We ran VASP (PBEsol) on ZnTe grown at 1000 °C (anion share 1) with Na at a doping level of 10^19.5 cm⁻³ and found that its log10 p (cm^-3) is 19.64 and its common logarithm of the compensating charge per cubic centimetre is 17.96.